amorphous InGaZnO4, O atom (neighbours Ga at 1.85 Å (which has 4 O), In at 2.09 Å (5 O), In at 2.23 Å (5 O); 2.83 Å from the defect) at an O vacancy (charge +2; the missing O was bonded to 3 In and 1 Ga; nearest metals In at 2.2 Å, Ga at 2.2 Å, In at 2.4 Å, In at 2.9 Å and Zn at 3.5 Å), 1 eV broadening, energy scale calibrated to ZnO's measured peak
functional: r²SCAN with a full core hole
remark: not checked against measurements; a learned potential made the glass
O K-edge absorption cross section at the 1st of 4 peaks: 1.00 Mb
cross section at the 2nd of 4 maxima in the O K-edge NEXAFS: 0.85 Mb
O K-edge XANES peak cross-section (peak 3 of 4): 0.67 Mb
O K-edge absorption cross section at the 4th of 4 peaks: 0.33 Mb

hydroxylated monoclinic ZrO2(-111), with 4.5 bridging OH per nm², reaction O-H* + Hf(NMe2)4 → O-Hf(NMe2)3* + HNMe2 (Hf(NMe2)4 = tetrakis(dimethylamido)hafnium) at a full inhibitor layer of bis(dimethylamino)dimethylsilane (bound by SiMe2(NMe2)2 + H* → SiC4H12N* + C2H7N; 2.3 per nm²), 1.33 nm² cell
functional: HSE06-D3(BJ)//r²SCAN+rVV10
remark: not checked against measurements; from a constrained structure, not a true saddle; the reference layer relaxed to a lower form
transition-state energy relative to the separated reactants: 4.72 eV
transition-state energy relative to the adsorbed state: 5.36 eV
ΔE_TS = E_TS(with inhibitor) − E_TS(without inhibitor), best site on each surface: 7.42 eV

amorphous Ga-Zn oxide (Ga:Zn = 5:1), O atom (bonded to 3 Ga at 1.86 to 1.90 Å) (the 3rd highest in coupling of 3 such), defect-free, quenched sample 2
functional: r²SCAN with semicore states
remark: such values missed their lab check; a learned potential made the glass
¹⁷O C_Q: 4.61 MHz

the gas-phase dissociative ionization e⁻ + GaCl2(OPh) → GaCl(OPh) + Cl⁺ + 2 e⁻
functional: ωB97M-V//ωB97X-D3(BJ)
remark: not checked against measurements
thermodynamic energy threshold E_thr at 0 K: 17.14 eV

amorphous oxide with a metal composition of In:Ga:Zn = 2:3:1, O atom (bonded to 2 In and 2 Ga; 3.76 Å from the defect) at an O vacancy holding one H (charge +1; as H on metal; the missing O was bonded to 2 In and 1 Ga; nearest metals Ga at 1.7 Å, In at 2.1 Å, In at 3.3 Å, In at 3.5 Å and Ga at 3.6 Å)
functional: HSE06 on r²SCAN geometries
remark: such values missed their lab check; a learned potential made the glass; the sign means little, as η is near 1
¹⁷O C_Q: -2.46 MHz

decomposition of chemisorbed or physisorbed IrHF5 to surface-bound IrF5 and H on Al/Ir-terminated IrAl(110)
functional: optB88-vdW//rev-vdW-DF2
remark: the same calculation in rev-vdW-DF2 missed its lab check
transition-state energy relative to the adsorbed reactant: 0.03 eV

gaseous TaHF, name: fluorohydridotantalum
functional: ωB97M-V//ωB97X-D3(BJ)
remark: a ground state's spin is unsure
spin multiplicity of the lowest electronic state: 4

gaseous Mo(iPrCp)2H, name: hydridobis(isopropylcyclopentadienyl)molybdenum
functional: ωB97X-D3(BJ)
Hirshfeld charge of the molybdenum atom: 0.36 e
least positive Hirshfeld charge on one isopropylcyclopentadienyl ligand: -0.13 e
most positive Hirshfeld charge on one isopropylcyclopentadienyl ligand: -0.12 e
Hirshfeld charge on the terminal H atom bonded to the central Mo: -0.11 e
Hirshfeld spin population on the Mo atom: 0.84
lowest Hirshfeld spin population on one isopropylcyclopentadienyl ligand: 0.07

BH3* on F-precovered Mo(110), 7.1 F nm⁻², surface cell area 1.12 nm²
functional: rev-vdW-DF2
remark: the layer rearranges into a higher form than its reference, and a lower one may exist
minimum bond length from adsorbed-species boron to surface molybdenum: 2.30 Å
minimum bond length from adsorbed-species hydrogen to surface molybdenum: 1.96 Å
maximum B-H bond length within the adsorbate: 1.29 Å

clean GaAs(001)-c(4×4)α surface, neutral P atom on As's site, 1.28 nm² surface cell
functional: rev-vdW-DF2//r²SCAN+rVV10
remark: r2SCAN+rVV10 missed its lab check
segregation energy from the eighth atomic layer to the top atomic layer (negative if favourable): 0.35 eV
segregation energy from the eighth atomic layer to the second atomic layer (a fourfold site) (negative if favourable): 0.06 eV
segregation energy from the eighth atomic layer to the second atomic layer (a fourfold site next to two anions) (negative if favourable): 0.12 eV
segregation energy from the eighth atomic layer to the second atomic layer (a threefold site) (negative if favourable): 0.24 eV
segregation energy from the eighth atomic layer to the second atomic layer (a threefold site next to one anion) (negative if favourable): 0.25 eV
segregation energy from the eighth atomic layer to the fourth atomic layer (negative if favourable): -0.05 eV

zincblende indium monoarsenide (F-43m), Mg at an interstitial site (Mg(i))
functional: DD-RSH-CAM
remark: a further charge may be stable; a lower state may be missing; this method missed its lab check
maximum stable charge state: 2 e
lowest charge state that is stable: 0.00 e

amorphous oxide with a metal composition of In:Ga:Zn = 5:1:6, Zn atom (neighbours O at 1.97, 1.98 and 1.98 Å; H at 1.59 Å; nearest metal Zn at 2.84 Å; 1.59 Å from the defect) at an O vacancy holding one H (charge -1; as H on metal; the missing O was bonded to 2 In and 2 Zn; nearest metals In at 1.6 Å, In at 1.9 Å, In at 2.5 Å, Zn at 2.5 Å and Zn at 2.8 Å)
functional: DFT (r2SCAN)
remark: not checked against measurements; a learned potential made the glass; it may ionize in a larger cell; metals trap two of the electrons, and in HSE06 such forms are almost never as stable as charge +1; includes a lasting rearrangement of the glass; without the cell's charged background, about 0.2 eV higher per unit of positive charge; with the core hole its sign may differ
Zn 1s XPS binding energy shift (initial-state approximation) referenced to the mean of all Zn sites in the defect-free film: 0.32 eV
Zn 1s BE shift (initial state only, same atom, defective minus pristine): 0.61 eV

the reaction EtCpH* → (EtCp)* + H* on Ir(211), EtCpH: 1-ethylcyclopentadiene
functional: rev-vdW-DF2
remark: not checked against measurements
energy change of the surface reaction, each species adsorbed on its own: -0.32 eV

amorphous In-Ga-Zn oxide (In:Ga:Zn = 2:1:3), O atom (bonded to 2 In and 1 Zn; 3.00 Å from the defect) at interstitial H (charge -1; as a hydroxyl; nearest metals Zn at 2.3 Å, Zn at 2.4 Å, Zn at 2.5 Å, In at 2.5 Å and Zn at 2.7 Å)
functional: HSE06 on r²SCAN geometries
remark: such values missed their lab check; a learned potential made the glass; it may ionize in a larger cell; metals trap two of the electrons, and in HSE06 such forms are almost never as stable as charge +1; includes a lasting rearrangement of the glass
¹⁷O C_Q: 4.49 MHz

OH-terminated a-MoO3 (4.1 OH/nm²) as a model for molybdenum native oxide, reaction O-H* + MoO2Cl2 → O-MoO2Cl* + HCl at a full inhibitor layer of aniline (bound by aniline + OH* → C6H6N* + H2O; 2.7 per nm²), less one molecule per cell,, in-plane cell area 1.46 nm², pressure of the gas 10 Pa
functional: transition-state theory on HSE06-D3(BJ)//r²SCAN+rVV10
remark: not checked against measurements; a structure isn't fully relaxed; from a constrained structure, not a true saddle; one patch of a glass that a learned potential made; with estimated vibrations
log10(net TOF / s⁻¹) at 250 °C, without competing reactions: 0.2
log10(net TOF / s⁻¹) at 400 °C, without competing reactions: 0.1
log10(net TOF / s⁻¹) at 550 °C, without competing reactions: 0.1

Ge–H bond cleavage in the germanium cluster model Ge(GeH3)3-H by OH⁻ in aqueous solution, reactants plus 3 explicit H2O, etchant conc. 1 M, direct non-adduct route
functional: LC-ωPBE-D3(BJ)/SMD//B3LYP-D4
remark: this method missed its lab check; no saddle was found, so a constrained structure stands in for it
TS1 Gibbs energy minus the sum of the isolated reactant Gibbs energies (Ge-O formation, Ge-H scission, T = 25 °C): 136.2 kJ/mol

non-crystalline In2O3, O atom (bonded to 4 In; 3.11 Å from the defect) at an O vacancy holding one H (charge -1; as H on metal; the missing O was bonded to 3 In; nearest metals In at 2.1 Å, In at 2.4 Å, In at 2.5 Å, In at 3.2 Å and In at 3.6 Å)
functional: DFT (r2SCAN)
remark: not checked against measurements; a learned potential made the glass; it may ionize in a larger cell; metals trap two of the electrons, and in HSE06 such forms are almost never as stable as charge +1; includes a lasting rearrangement of the glass; without the cell's charged background, about 0.2 eV higher per unit of positive charge; with the core hole its sign may differ
O 1s XPS binding energy shift (initial-state approximation) referenced to the mean of all O sites in the defect-free film: 0.19 eV
O 1s BE shift (initial state only, same atom, defective minus pristine): 0.14 eV

diamond cubic elemental silicon (Fd-3m), F–Zn complex (F(i)–Zn(Si)), charge -1, C1 symmetry, local vibrational mode: the only one, mainly a stretch of Si-F
functional: DFT (r2SCAN)
harmonic vibrational frequency: 808 cm-1
harmonic mode frequency ω (64-site supercell, Brillouin zone sampled at one point): 785 cm-1
harmonic LVM frequency ω with one ³⁰Si instead of ²⁸Si at a distance of 1.63 Å from the defect F atom: 799 cm-1

Ag_2/ZnO(10-10) (wurtzite, bare surface), lowest-energy structure found, unreacted with the surface
functional: r²SCAN+rVV10
remark: this method missed its lab check
cluster binding energy per atom vs. separated adatoms on the surface (positive = bound): 0.77 eV
binding energy of one atom to the rest of the adsorbed cluster, relative to an isolated adatom (positive if bound): 1.54 eV
excess energy per atom relative to the bulk metal: 1.04 eV
cluster binding energy per atom with respect to atoms in vacuum (> 0 if bound): 2.13 eV

Be-doped zincblende Al0.67Sc0.33N (12.5% cation substitution) with charge-compensating vacancies on 4.17% of the N sites, zero external stress, random alloy modelled by one Al26Sc16Be6N46 SQS
functional: r²SCAN+rVV10
remark: not checked against measurements
ΔE relative to wurtzite: 99.6 meV per formula unit

SiH3Cl adsorbed on Co/Si-terminated CoSi2(110)
functional: detailed balance with unit sticking on optB88-vdW//rev-vdW-DF2
remark: the same calculation in rev-vdW-DF2 missed its lab check on binding energies; some starts fell apart, so it may be short-lived
log10(k_d/s⁻¹) for desorption at 200 °C: 10.8
log10(k_d/s⁻¹) for desorption at 300 °C: 11.5
log10(k_d/s⁻¹) for desorption at 400 °C: 11.9

one tungsten atom on an unsupported, defect-free monolayer of GaSe
functional: HSE06+rVV10 on r²SCAN+rVV10 geometries
remark: the same calculation in r2SCAN+rVV10 missed its lab check; the top is a crossing of two electronic states
transition-state energy relative to the isolated atom, for passage through the sheet: -0.67 eV

Ta substituting for one Ni atom at a depth of 0.7 Å in Si-terminated NiSi2(111)
functional: rev-vdW-DF2
signed vertical distance of Ta above the clean slab's top atoms: -0.35 Å
Δr(Ta) relative to the lattice site: 0.37 Å
Ta–Si nearest-neighbour distance: 2.55 Å
Bader net atomic charge Q(Ta): 0.77 e
maximum atomic displacement d_max in the host: 0.49 Å

Si–O bond cleavage in SiF3-OSi(OSiH3)3 (a cluster model of SiO2) by HF2⁻ in aqueous solution, 3 extra explicit H2O, [etchant] = 1 M, associative pathway
functional: LC-ωPBE-D3(BJ)/SMD//B3LYP-D4
remark: this method missed its lab check; in ωB97M-V/SMD it lies below a neighboring minimum, so is no barrier from that side
free energy of the third activated complex (H transfer) relative to the sum of the individual reactant free energies at 25 °C: -39.5 kJ/mol